First-principles data

With transition-state theory on rev-vdW-DF2//r2SCAN+rVV10, we obtain for the reaction SiMe3Cl → SiC2H6* + CH3* + Cl* (SiMe3Cl = chlorotrimethylsilane) on bare Ru(0001) (1.01 nm² cell, gas at 10 Pa) (remark: this method missed its lab check on sticking probabilities; other bonds change too; with estimated vibrations) a log10 of the site-normalised net rate (s⁻¹) at 150 °C, parallel reactions not considered of 0.6, a log10 of the site-normalised net rate (s⁻¹) at 250 °C, parallel reactions not considered of 0.5, a log10 of the site-normalised net rate (s⁻¹) at 350 °C, parallel reactions not considered of 0.5 and a log10 of the site-normalised net rate (s⁻¹) at 450 °C, parallel reactions not considered of 0.5. With transition-state theory on ωB97M-V//r2SCAN+rVV10, we obtain for the reaction O-[C3H9Si]* + Ru(acac)2(CO)2 → O-Ru(acac)(CO)2* + [C3H9Si]acac (Ru(acac)2(CO)2 = bis(acetylacetonato)dicarbonylruthenium) at a full inhibitor layer of (dimethylamino)trimethylsilane (bound by SiMe3(NMe2) + H* → SiC3H9* + C2H7N; 2.8 per nm²) on amorphous SiO2 surface with an OH density of 4.1 nm⁻² (1.45 nm² periodic slab, gas held at 10 Pa) (remark: not checked against measurements; from a constrained structure, not a true saddle; one patch of a glass that a learned potential made; the final products' energy is unknown; the slab has a lower form; with estimated vibrations) a log10 of the site-normalised net rate (s⁻¹) at 150 °C, parallel reactions not considered of -36.2, a log10 of the site-normalised net rate (s⁻¹) at 250 °C, parallel reactions not considered of -30.1 and a log10 of the site-normalised net rate (s⁻¹) at 350 °C, parallel reactions not considered of -25.9. Calculations on the reaction Ru(tmm)(CO)3 → Ru(tmm)(CO)2* + CO (Ru(tmm)(CO)3 = tricarbonyl(trimethylenemethane)ruthenium) at a full inhibitor layer of butylphosphonic acid (bound by BuPO3H2 + OH* → PC4H10O3* + H2O; 5.4 per nm²) on amorphous Al2O3 surface with an OH density of 7.2 nm⁻² (1.11 nm² periodic slab, gas held at 10 Pa) with transition-state theory on optB88-vdW//r2SCAN+rVV10 (remark: not checked against measurements; a structure isn't fully relaxed; a surface atom is drawn up, over an unknown barrier; from a constrained structure, not a true saddle; one patch of a glass that a learned potential made; the final products' energy is unknown; the reference layer relaxed to a lower form; the slab has a lower form; with estimated vibrations) yield a log10 of the site-normalised net rate (s⁻¹) at 150 °C, parallel reactions not considered of -180.4, a log10 of the site-normalised net rate (s⁻¹) at 250 °C, parallel reactions not considered of -146.0 and a log10 of the site-normalised net rate (s⁻¹) at 350 °C, parallel reactions not considered of -122.6. With transition-state theory on r2SCAN+rVV10, we obtain for the reaction N-H* + Mo(NMe2)4 → N-Mo(NMe2)3* + HNMe2 (Mo(NMe2)4 = tetrakis(dimethylamido)molybdenum) on amorphous Si3N4 film surface with NH2 and NH site densities of 4.3 and 4.3 nm⁻², respectively (1.16 nm² periodic slab, gas held at 10 Pa) (remark: this method missed its lab check on sticking probabilities; a structure isn't fully relaxed; its edge-sharing tetrahedra may be unusually reactive; one patch of a glass that a learned potential made; the adsorbed and transition states count from slightly different forms of the surface; the slab has a lower form) a log10 of the site-normalised net rate (s⁻¹) at 150 °C, parallel reactions not considered of -1.3, a log10 of the site-normalised net rate (s⁻¹) at 250 °C, parallel reactions not considered of -1.6, a log10 of the site-normalised net rate (s⁻¹) at 350 °C, parallel reactions not considered of -1.8 and a log10 of the site-normalised net rate (s⁻¹) at 450 °C, parallel reactions not considered of -1.9. With transition-state theory on optB88-vdW//r2SCAN+rVV10, we obtain for the reaction [C5H13O2Si]* + Hf(OtBu)4 → OtBu* + [C5H13O2Si]Hf(OtBu)3* (Hf(OtBu)4 = tetrakis(tert-butoxo)hafnium) at a full inhibitor layer of trimethoxy(propyl)silane (bound by Si(nPr)(OMe)3 → SiC5H13O2* + CH2O* + ½ H2; 2.0 per nm²) on W(110) (clean surface) (1.48 nm² periodic slab, gas held at 10 Pa) (remark: not checked against measurements; from a constrained structure, not a true saddle; the final products' energy is unknown; with estimated vibrations) a log10 of the site-normalised net rate (s⁻¹) at 150 °C, parallel reactions not considered of -51.8, a log10 of the site-normalised net rate (s⁻¹) at 250 °C, parallel reactions not considered of -43.3 and a log10 of the site-normalised net rate (s⁻¹) at 350 °C, parallel reactions not considered of -37.5. Calculations on the reaction RuCp2 → C10H9Ru* + H* (by C-H scission, on the surface's metal atoms; RuCp2 = bis(cyclopentadienyl)ruthenium) at a full inhibitor layer of butylphosphonic acid (bound by BuPO3H2 → PC4H10O3* + ½ H2; 5.6 per nm²) on clean TiN(100) (1.78 nm² periodic slab, gas held at 10 Pa) with transition-state theory on r2SCAN+rVV10 (remark: not checked against measurements; a surface atom is drawn up, over an unknown barrier; from a constrained structure, not a true saddle; its electronic state is in doubt; the final products' energy is unknown; with estimated vibrations) yield a log10 of the site-normalised net rate (s⁻¹) at 150 °C, parallel reactions not considered of -124.4, a log10 of the site-normalised net rate (s⁻¹) at 250 °C, parallel reactions not considered of -100.6 and a log10 of the site-normalised net rate (s⁻¹) at 350 °C, parallel reactions not considered of -84.4. With transition-state theory on rev-vdW-DF2//r2SCAN+rVV10, we obtain for the reaction [C5H5N]H* + Hf(NMe2)4 → [C5H5N]Hf(NMe2)3* + HNMe2 (Hf(NMe2)4 = tetrakis(dimethylamido)hafnium) at a full inhibitor layer of pyridine (bound by pyridine + H* → C5H6N*; 1.4 per nm²), less one molecule per cell, on amorphous TiO2 surface with an OH density of 4.1 nm⁻² (1.46 nm² periodic slab, gas held at 10 Pa) (remark: not checked against measurements; a higher saddle may lie on the way; a product has no bond to the surface, and might desorb; from a constrained structure, not a true saddle; one patch of a glass that a learned potential made; with estimated vibrations) a log10 of the site-normalised net rate (s⁻¹) at 150 °C, parallel reactions not considered of 1.1, a log10 of the site-normalised net rate (s⁻¹) at 250 °C, parallel reactions not considered of 1.1 and a log10 of the site-normalised net rate (s⁻¹) at 350 °C, parallel reactions not considered of 0.0. With transition-state theory on optB88-vdW//r2SCAN+rVV10, we obtain for the reaction O-H* + Ru(EtCp)2 → O-Ru(EtCp)* + EtCpH (Ru(EtCp)2 = bis(ethylcyclopentadienyl)ruthenium) at a full inhibitor layer of ethanol (bound by EtOH + OH* → C2H5O* + H2O; 5.9 per nm²), less one molecule per cell, on amorphous HfO2 surface with an OH density of 6.7 nm⁻² (1.19 nm² periodic slab, gas held at 10 Pa) (remark: not checked against measurements; an unconfirmed saddle; one patch of a glass that a learned potential made; with estimated vibrations) a log10 of the site-normalised net rate (s⁻¹) at 150 °C, parallel reactions not considered of -22.9, a log10 of the site-normalised net rate (s⁻¹) at 250 °C, parallel reactions not considered of -17.8 and a log10 of the site-normalised net rate (s⁻¹) at 350 °C, parallel reactions not considered of -14.4.